First-principles data

- Ge (Fd-3m), Ni on Ge's site at the 90° Shockley partial, Burgers vector 1/6⟨112⟩, line along ⟨110⟩, glide plane (111), core structure: glide set, with the single-period reconstruction, one defect per 16.1 Å of line: r2SCAN d<sub>min</sub>(Ni–X) in bulk, X = any neighboring atom, charge state -1 2.30 Å, Löwdin partial charge of Ni in the bulk for the -1 charge state 0.66 e, Hirshfeld magnetic moment of Ni in the bulk in charge state -1 1.02 μB
- extra nickel atom in phosphosilicate glass with a 1:8 P-to-Si ratio, in the -1 charge state, mean over the most stable site of each cell: r2SCAN (remark: this method missed its lab check; the glass is a bond-switching model) nearest-neighbour distance from Ni 1.89 Å